According to ωB97M-V//ωB97X-D3(BJ), the gas-phase ion-pair formation e⁻ + SiEt(NMe2) → SiEt⁺ + NMe2⁻ + e⁻ (remark: not checked against measurements) has a thermochemical threshold at 0 K of 10.14 eV.
At the B2GP-PLYP-D3(BJ)//ωB97X-D3(BJ) level, Cl atom elimination from InCl$_{2}$(OH) upon gas-phase electron capture to leave the InCl(OH)⁻ anion (remark: not checked against measurements) shows a thermochemical threshold at 0 K of 0.68 eV.
At the ωB97M-V//ωB97X-D3(BJ) level, the gas-phase dissociative ionization e⁻ + BH3(thf) → BH3 + THF⁺ + 2 e⁻ (thf: tetrahydrofuran) (remark: not checked against measurements) shows a thermochemical threshold at 0 K of 10.09 eV.
According to CCSD(T)//ωB97X-D3(BJ), the gas-phase dissociative electron attachment e⁻ + Ir(allyl) → Ir + allyl⁻ (remark: not checked against measurements; some of this molecule's thresholds have a large triples correction; includes a large, rough spin-orbit shift) has a thermochemical threshold at 0 K of 2.80 eV.
According to PBE0-D3(BJ)//ωB97X-D3(BJ), the gas-phase dissociative electron attachment e⁻ + CHCl=CHCl → CHClCH⁻ (as loosely held pieces) + Cl (parent molecule: (Z)-1,2-dichloroethylene) (remark: not checked against measurements) has a thermochemical threshold at 0 K of 1.15 eV.
At the ωB97M-V//ωB97X-D3(BJ) level, electron-impact cracking of CF$_{2}$BrCF$_{2}$Br gas to CF$_{2}$BrCFBr⁺ + F + 2e⁻ (parent molecule: 1,2-dibromotetrafluoroethane) shows a thermochemical threshold at 0 K of 13.34 eV.
At the B2GP-PLYP-D3(BJ)//ωB97X-D3(BJ) level, the gas-phase dissociative electron attachment e⁻ + Zn(OH)(Me-amd) → Zn(OH) + Me-amd⁻ (Me-amd: N,N'-dimethylacetamidinato) (remark: not checked against measurements) shows a thermochemical threshold at 0 K of 1.98 eV.
At the PBE0-D3(BJ)//ωB97X-D3(BJ) level, the gas-phase dissociative electron attachment e⁻ + GaMe2Ph → GaMe2 + Ph⁻ (remark: not checked against measurements) shows a thermochemical threshold at 0 K of 2.69 eV.